Calculated properties

HSE run on tetragonal CuIrCaSi₂ [I4̄m2, tetragonal] finished: D(E) averaged from about 0.2 eV below to about 0.2 eV above EF = 0.313 states/eV per atom, Hill shear modulus = 59.78 GPa, VRH Young's modulus = 154.3 GPa, second-order elastic constant C11 = 207.6 GPa, second-order elastic constant C12 = 72.05 GPa, second-order elastic constant C13 = 86.66 GPa
HSE run on MoCu3 [Pmmm] (remark: doubtful) finished: D(E) averaged from about 0.2 eV below to about 0.2 eV above EF = 0.392 states/eV per atom
HSE run on cubic AlIn₇ [Fm3̄m, cubic] (remark: doubtful) finished: D(E) averaged from about 0.2 eV below to about 0.2 eV above EF = 0.518 states/eV per atom
r2SCAN+D3(BJ) run on MgTi2Pt3 [P4/mmm] finished: D(E) averaged from about 0.2 eV below to about 0.2 eV above EF = 0.771 states/eV per atom
r²SCAN run on hexagonal WZrTiN₃ [P6̄, hexagonal], on the lattice of TiNbWN3 finished: D(E) averaged from about 0.2 eV below to about 0.2 eV above EF = 0.481 states/eV per atom, isotropically averaged Drude plasma energy = 3.491 eV, free-carrier plasma energy in the ab plane = 3.646 eV, c-axis unscreened plasma energy = 3.160 eV, directionally averaged resistivity–mean free path product = 14.59 10⁻¹⁶ Ω m², ρλ figure of merit for basal-plane transport = 13.65 10⁻¹⁶ Ω m²
WC run on cubic GaLi₃ [Fm3̄m, cubic], -1.2% biaxial strain in the (110) plane finished: D(E) averaged from about 0.2 eV below to about 0.2 eV above EF = 0.394 states/eV per atom, average Fermi velocity = 8.099 10⁵ m/s
OFR2 run on tetragonal IrRuSc₂ [P4/mmm, tetragonal], on the lattice of Sc2RuNi (remark: doubtful) finished: D(E) averaged from about 0.2 eV below to about 0.2 eV above EF = 0.370 states/eV per atom
r2SCAN+rVV10 run on TaVCrRu [P4mm] finished: D(E) averaged from about 0.2 eV below to about 0.2 eV above EF = 0.351 states/eV per atom, average Fermi velocity = 3.794 10⁵ m/s
LDA run on ZrHf2C2 [Immm] finished: D(E) averaged from about 0.2 eV below to about 0.2 eV above EF = 0.477 states/eV per atom
SG4 run on tetragonal Rh₃TaTi₄ [P4/mmm, tetragonal] finished: D(E) averaged from about 0.2 eV below to about 0.2 eV above EF = 1.028 states/eV per atom
HSEsol run on trigonal TaSi₂C₃ [P3m1, trigonal], +2% uniaxial strain along [0001] finished: D(E) averaged from about 0.2 eV below to about 0.2 eV above EF = 0.282 states/eV per atom, strain energy Es = 6.041 meV per atom, uniaxial tensile stress (negative in compression) = 8.353 GPa
rMS-RPBEl run on BaPdBiO6 [P312], on the lattice of BaPdSbO6 finished: D(E) averaged from about 0.2 eV below to about 0.2 eV above EF = 0.996 states/eV per atom
LDA+U run on tetragonal GaAl₂BaSi [I4mm, tetragonal] finished: D(E) averaged from about 0.2 eV below to about 0.2 eV above EF = 0.436 states/eV per atom
HSE run on Hf4GaPb [I422] finished: D(E) averaged from about 0.2 eV below to about 0.2 eV above EF = 0.403 states/eV per atom, Hill shear modulus = 74.75 GPa, VRH Young's modulus = 185.9 GPa, second-order elastic constant C11 = 205.9 GPa, second-order elastic constant C12 = 82.77 GPa, second-order elastic constant C13 = 68.61 GPa
r²SCAN run on Ba2Cu [P-3m1] finished: D(E) averaged from about 0.2 eV below to about 0.2 eV above EF = 0.896 states/eV per atom, average Fermi velocity = 3.943 10⁵ m/s, isotropically averaged Drude plasma energy = 2.996 eV, free-carrier plasma energy in the ab plane = 2.940 eV, c-axis unscreened plasma energy = 3.105 eV, directionally averaged resistivity–mean free path product = 24.16 10⁻¹⁶ Ω m²
LDA run on monoclinic Pd₃TeS₃Se₂ [Cm, monoclinic] finished: D(E) averaged from about 0.2 eV below to about 0.2 eV above EF = 0.413 states/eV per atom
r²SCAN run on ThCr2Si2-type Co₂SrSi₂, -0.5% biaxial strain in the (001) plane finished: D(E) averaged from about 0.2 eV below to about 0.2 eV above EF = 0.320 states/eV per atom, strain energy Es = 0.591 meV per atom, avg. in-plane stress (+ = tension) = -1.103 GPa
r2SCAN-L run on orthorhombic ZnAu₂CaSr [Imm2, orthorhombic], +1% uniaxial strain along [001] finished: D(E) averaged from about 0.2 eV below to about 0.2 eV above EF = 0.452 states/eV per atom
rev-vdW-DF2 run on hexagonal HfNbCSn [P6̄m2, hexagonal], on the lattice of VNbCSn finished: D(E) averaged from about 0.2 eV below to about 0.2 eV above EF = 0.545 states/eV per atom
HSE run on hexagonal Ni₅Ta [P6̄2m, hexagonal], -1.5% uniaxial strain along [0001] finished: D(E) averaged from about 0.2 eV below to about 0.2 eV above EF = 0.490 states/eV per atom, strain energy Es = 2.273 meV per atom, uniaxial tensile stress (negative in compression) = -4.446 GPa
optB88-vdW run on monoclinic MoTeS₄ [P2/m, monoclinic], +1% biaxial strain in the (100) plane finished: D(E) averaged from about 0.2 eV below to about 0.2 eV above EF = 0.787 states/eV per atom, maximum local spin moment = 0.000 μ_B
HSEsol run on orthorhombic CuNiLaCa [Amm2, orthorhombic], -4.5% uniaxial strain along [001], other dimensions held finished: D(E) averaged from about 0.2 eV below to about 0.2 eV above EF = 0.555 states/eV per atom, average Fermi velocity = 4.320 10⁵ m/s, strain energy Es = 8.856 meV per atom, uniaxial tensile stress (negative in compression) = -3.104 GPa
HISS+SOC run on Ti3Ir2Pt [P4/mmm] finished: D(E) averaged from about 0.2 eV below to about 0.2 eV above EF = 0.520 states/eV per atom
GGA-PBEsol run on rock-salt TiN [Fm-3m], -2.4% biaxial strain in the (111) plane finished: D(E) averaged from about 0.2 eV below to about 0.2 eV above EF = 0.385 states/eV per atom, average Fermi velocity = 7.473 10⁵ m/s, isotropically averaged Drude plasma energy = 8.111 eV, free-carrier plasma energy in the ab plane = 8.215 eV, c-axis unscreened plasma energy = 7.898 eV, directionally averaged resistivity–mean free path product = 5.838 10⁻¹⁶ Ω m² [experiment: unstrained TiN (Fm-3m): plasma energy 7 eV]